Computed values

[r2SCAN+rVV10] Cmcm ScGe2(010) on F-43m ZnS(100): shortest interatomic distance across the interface = 2.65 Å, interfacial dipole = -1.04 eV
[r2SCAN+rVV10] hexagonal NbN(10-10)/SrAl4O7(100) stack: shortest interatomic distance across the interface = 2.03 Å, interfacial dipole = 2.61 eV
[r2SCAN+rVV10] In(110)/CaGeN2(110) stack: shortest interatomic distance across the interface = 2.16 Å, interfacial dipole = 0.496 eV
[r2SCAN+rVV10] Ti(0001)/ZnSiN2(120) stack: shortest interatomic distance across the interface = 1.89 Å, interfacial dipole = 0.0924 eV